Simulation summary

MgTiSeCl3 (space group P-3m1, trigonal) / r2SCAN+U+rVV10 (remark: the magnetic order is undecided) / magnetization M 0.00 μB/atom